Al(CH₃CH(CH₂)CH₃)Cl* → AlCl* + CH₃CH(CH₂)CH₃* on the Al/Rh-terminated RhAl(110) surface by rev-vdW-DF2 → Al-C distance in the transition state (breaking bond) 2.65 Å, magnitude of the transition state's imaginary frequency (rigid slab) 130 cm-1, net Bader charge on the adsorbate in the transition state 0.31 e, zero-point correction to the forward barrier -0.07 eV
the reaction AlH(CH3)* → AlH* + CH3* on Al/Co-terminated CoAl(110) by rev-vdW-DF2 → Al-C distance in the transition state (breaking bond) 2.52 Å, magnitude of the transition state's imaginary frequency (rigid slab) 165 cm-1, net Bader charge on the adsorbate in the transition state 0.24 e, zero-point correction to the forward barrier -0.03 eV